First-principles data

According to r2SCAN+rVV10, the tetragonal polymorph of ZrO2 (P42/nmc) (in-plane cell vectors of the polar phase's (111) plane scaled by -1% biaxial strain, own orientation of lowest energy) has a density of 6.124 g/cm³ and an effective polar phonon frequency of 208 cm-1.

At the GGA-PBEsol level, Cu/Cu(111), single adatom at a B-type step with alternating Cu and Bi edge atoms (remark: the same calculation in r2SCAN+rVV10 missed its lab check on barriers; the adatom is metastable, as it's lower once it enters or rearranges the surface; it may sink or react before it hops; the added element's arrangement is assumed) shows a hopping barrier on the upper terrace of 0.066 eV, a barrier for descending the step by a hop, from its upper edge of 1.205 eV, a Ehrlich-Schwoebel barrier by a hop (descent saddle less terrace saddle) of 1.139 eV, a barrier for descending the step by exchange, from its upper edge of 0.213 eV and a Ehrlich-Schwoebel barrier by exchange (descent saddle less terrace saddle) of 0.147 eV.

According to PBE0-D3(BJ) on r2SCAN+rVV10 geometries, one CH4 molecule in amorphous hydrogenated silicon carbide (a-SiC:H) containing 42 at.% hydrogen (Si40C44H60 model) (remark: not checked against measurements; the glass is a bond-switching model; in some cells a lower path may be missing) has a barrier to permeation (highest point of the easiest path through the glass, relative to the free gas, median over 5 cells) of 2.31 eV and a barrier to diffusion (highest point of the easiest path through the glass, relative to the lowest site, median over 5 cells) of 2.21 eV.

At the scalar-relativistic CCSD(T) level, an isolated Zn⁰–La⁰ atom pair (lowest electronic state found, relative to the separated-atom limit) (remark: not checked against measurements) shows an interaction energy (1.5 Å apart) of 23.71 eV, an interaction energy (1.6 Å apart) of 16.49 eV, an interaction energy (1.8 Å apart) of 8.238 eV, an interaction energy (2.4 Å apart) of 0.718 eV and an interaction energy (2.6 Å apart) of 0.178 eV.